Calculated properties

Crystal; Space group; Case; Theory; Remark; Calculated band gap Eg [eV]
rhombohedral Rb₂InBiI₆; R-3, rhombohedral; -; HISS+SOC; doubtful: the gap is so narrow that the bands may be crossed or inverted; 0.12
orthorhombic MgTiZnGa; Pmmm, orthorhombic; -; HSEsol; -; 0.00
monoclinic CdSnSiO₅; C2/c, monoclinic; [001] axis strained uniaxially by -0.8%; HSE06 hybrid DFT; -; 4.22
tetragonal AgMg₂AlS₄; I-42m, tetragonal; -; DD-r2SCANH; -; 4.38
tetragonal BAl₄As₄Sb; I-4m2, tetragonal; -; DD-PBE0; -; 0.87
orthorhombic CsBrF₂; Pnnm, orthorhombic; +1.5% (010) biaxial strain; DD-r2SCANH; -; 8.00
Li2ThSnSe4; P2/m; -; HSE06 hybrid DFT; -; 1.32
monoclinic ordered Rb₀.₅Cs₀.₂₅K₀.₂₅AgS; C2/m, monoclinic; -1% (100) biaxial strain; GW (G0W0@r2SCAN); -; 1.26